First-principles data

formula; theory; remark; result
bcc Na(110) on top of tetragonal SrGa₄(112); r²SCAN+rVV10; -; "work of separation (WoS) 0.870 J/m^2; minimum atom–atom distance between film and substrate 2.93 angstrom; Φ(Na) − Φ(SrGa₄) -0.926 eV"
orthorhombic LaOS(110) on top of cubic SrO(100); r²SCAN+rVV10; -; "work of separation (WoS) 0.820 J/m^2; minimum atom–atom distance between film and substrate 2.30 angstrom; potential step due to the interface dipole 0.449 eV"
Pd(111)/MoC(10−11) (tungsten carbide structure) interface; r²SCAN+rVV10; -; "interfacial cleavage energy 4.10 J/m^2; work of adhesion (limited to the metal's work of cohesion) 3.78 J/m^2; contact angle 0 deg; interfacial distance 2.12 angstrom"
TiO₂(100) (P4₂/mnm) on top of tetragonal MnO₂(100); r²SCAN+rVV10; -; "work of separation (WoS) 3.00 J/m^2; minimum atom–atom distance between film and substrate 1.89 angstrom; potential step due to the interface dipole -0.189 eV"
P-6m2 NbN(10-10) on I41/amd WB(112); r²SCAN+rVV10; -; "work of separation (WoS) 2.14 J/m^2; minimum atom–atom distance between film and substrate 1.55 angstrom; Φ(NbN) − Φ(WB) 0.746 eV"
tetragonal Ba₂PbO₄(001) on top of tetragonal BaTiO₃(100); r²SCAN+rVV10; -; "work of separation (WoS) 1.22 J/m^2; minimum atom–atom distance between film and substrate 1.85 angstrom; potential step due to the interface dipole -3.03 eV"
SiC(110) (F-43m) on top of orthorhombic GeS(001), lattice match 2; r²SCAN+rVV10; -; "work of separation (WoS) 1.51 J/m^2; minimum atom–atom distance between film and substrate 1.98 angstrom; potential step due to the interface dipole 1.10 eV"
fcc Au(100) on top of rhombohedral NaTlO₂(10-14); r²SCAN+rVV10; this method failed a lab check: work of separation; work of separation (WoS) 0.956 J/m^2
Pnma Pt3Ge2(001) on Pmn21 Cu3AsS4(010); r²SCAN+rVV10; this method failed a lab check: work of separation; work of separation (WoS) 0.924 J/m^2
rhombohedral ZnSnF₆(01-12) on top of rhombohedral Ba₃As₂O₈(0001); r²SCAN+rVV10; -; "work of separation (WoS) 0.201 J/m^2; minimum atom–atom distance between film and substrate 2.80 angstrom; potential step due to the interface dipole 0.810 eV"
P4/mcc NbTe4(110) on Pm-3m AuZn(100), fit 4; r²SCAN+rVV10; -; "work of separation (WoS) 1.09 J/m^2; minimum atom–atom distance between film and substrate 2.57 angstrom; Φ(NbTe₄) − Φ(AuZn) -0.294 eV"
cubic Nb₃Pt(100) on top of fcc Cu(100); r²SCAN+rVV10; -; "work of separation (WoS) 4.06 J/m^2; minimum atom–atom distance between film and substrate 2.54 angstrom; Φ(Nb₃Pt) − Φ(Cu) -0.0630 eV"